Simulation summary

An In atom (bonded to 6 O at 2.10 to 2.57 Å) in amorphous InGaZnO4 (cooled at 270 K/ps) (defect-free, quenched sample 6) was studied in r2SCAN with semicore states (remark: such values missed their lab check, which had only other elements; a learned potential made the glass), where its ¹¹⁵In quadrupole coupling C_Q (eQV_zz/h) equals 170 MHz.

Within r²SCAN, an In atom (bonded to 6 O; 3.38 Å from the defect) at interstitial H (charge +1; as a hydroxyl; nearest metals In at 2.6 Å, In at 2.7 Å, In at 2.8 Å, Ga at 2.8 Å and In at 2.9 Å) in a-InGaZnO (In:Ga:Zn = 3:1:2) (remark: such values missed their lab check, which had only other elements; a learned potential made the glass) is found to have a ¹¹⁵In quadrupole coupling C_Q (eQV_zz/h) of -261 MHz and an asymmetry ηQ of the quadrupole coupling tensor of 0.20.